With BEEF-vdW, we obtain for the (10-10) surface of MgCuP (P-62m) (10.9 Å film) (remark: doubtful) a work function of 3.28 eV. Calculations on ZrNi2Ge3 (0 0 1) (I4/mmm, no. 139) (slab thickness = 11.9 Å) with HSE06 hybrid DFT yield a work function of 5.28 eV. With HSE06 hybrid DFT, we obtain for the (100) surface of LiRuO3 (Pnma) (10.3 Å film) a work function of 5.27 eV. With DFT (PBEsol), we obtain for BaAg2GaSn (1 0 0) (P4/nmm, no. 129) (slab thickness = 4.7 Å) a work function of 3.34 eV.